DFT results

AlCuLa2S5 (Cmc21, #36); DFT (r2SCAN); occupation n_5d per La atom 1.8; occupation n_4f per La atom 0.2; normalized first moment of the occupied La 4f projected density of states about the VBM -1.88 eV; occupation n_3d per Cu atom 9.7; normalized first moment of the occupied Cu 3d projected density of states about the VBM -1.82 eV; occupation n_3p per Al atom 1.6
Ba2Nd2Co4O11 (P2/m); r²SCAN+U; occupation n_5p per Ba atom 5.9; occupied Ba 5p band center relative to the Fermi level -11.54 eV; occupation n_5d per Nd atom 1.2; occupied Nd 5d band center relative to the Fermi level -3.64 eV; occupation n_3d per Co atom 7.0; occupied Co 3d band center relative to the Fermi level -4.41 eV
Hf3NbZn2 (P4/mmm, #123); DFT (r2SCAN); occupation n_5d per Hf atom 3.3; occupied Hf 5d band center relative to the Fermi level -1.69 eV; occupation n_4d per Nb atom 4.4; occupied Nb 4d band center relative to the Fermi level -1.42 eV; occupation n_3d per Zn atom 9.9; occupied Zn 3d band center relative to the Fermi level -7.23 eV
Ga4MgRh2 (P42/mnm, #136); DFT (r2SCAN); occupation n_4d per Rh atom 8.5; occupied Rh 4d band center relative to the Fermi level -2.89 eV; occupation n_4s per Ga atom 1.1; occupied Ga 4s band center relative to the Fermi level -6.45 eV; occupation n_4p per Ga atom 2.1; occupied Ga 4p band center relative to the Fermi level -3.92 eV
MgPd2Sb2Zr (I-42d, #122); DFT (r2SCAN); occupation n_4d per Zr atom 3.0; normalized first moment of the occupied Zr 4d projected density of states about the VBM -2.92 eV; occupation n_4d per Pd atom 9.3; normalized first moment of the occupied Pd 4d projected density of states about the VBM -4.30 eV; occupation n_5s per Sb atom 1.6; normalized first moment of the occupied Sb 5s projected density of states about the VBM -10.27 eV
Al4GaY5 (P4/mmm, #123); DFT (r2SCAN); occupation n_3p per Al atom 2.1; occupied Al 3p band center relative to the Fermi level -2.29 eV
InRh5Y2Zn2 (P4/mbm, #127); DFT (r2SCAN); occupation n_5s per In atom 1.1; occupied In 5s band center relative to the Fermi level -6.04 eV; occupation n_5p per In atom 2.1; occupied In 5p band center relative to the Fermi level -2.83 eV
Ca2La4N2Sb3 (I4/mmm, #139); r²SCAN+rVV10; occupation n_5p per Sb atom 4.1; occupied Sb 5p band center relative to the Fermi level -2.18 eV; occupation n_2p per N atom 4.1; occupied N 2p band center relative to the Fermi level -2.66 eV
Ge3Rh4Y2 (Cmce, #64); DFT (r2SCAN); occupation n_4p per Ge atom 2.8; occupied Ge 4p band center relative to the Fermi level -3.94 eV
Y4ScSe7 (Cm); r²SCAN+rVV10; occupation n_4d per Y atom 1.8; occupation n_3d per Sc atom 1.7; occupation n_4p per Se atom 4.7; occupied Se 4p band center relative to the Fermi level -4.16 eV
In2Mo2O7(SeO3)2·H2O (C2/c); DFT (r2SCAN); occupation n_1s per H atom 0.3; normalized first moment of the occupied H 1s projected density of states about the VBM -7.27 eV; occupation n_4p per Se atom 2.1; normalized first moment of the occupied Se 4p projected density of states about the VBM -4.39 eV; occupation n_2p per O atom 4.8; normalized first moment of the occupied O 2p projected density of states about the VBM -2.43 eV
Al2Cu3 (R-3m, #166); DFT (r2SCAN); occupation n_3d per Cu atom 9.7; occupied Cu 3d band center relative to the Fermi level -4.05 eV; occupation n_3p per Al atom 2.7; occupied Al 3p band center relative to the Fermi level -4.54 eV
GeO2Rb2S (P-1, #2); DFT (r2SCAN); occupation n_2p per O atom 5.1; normalized first moment of the occupied O 2p projected density of states about the VBM -2.21 eV; occupation n_3p per S atom 5.0; normalized first moment of the occupied S 3p projected density of states about the VBM -0.94 eV
C16H12FeN8 (C2/c, #15); r²SCAN+rVV10; occupation n_1s per H atom 0.6; normalized first moment of the occupied H 1s projected density of states about the VBM -6.37 eV
K2ZnCl2F2 (I4/mmm); DFT (r2SCAN); occupation n_2p per F atom 5.8; normalized first moment of the occupied F 2p projected density of states about the VBM -2.31 eV
K3Sr(BO3)2 (P-3m1); DFT (r2SCAN); occupation n_3p per K atom 6.0; occupied K 3p band center relative to the Fermi level -12.51 eV; occupation n_2p per B atom 1.0; occupied B 2p band center relative to the Fermi level -3.97 eV; occupation n_2p per O atom 5.0; occupied O 2p band center relative to the Fermi level -2.43 eV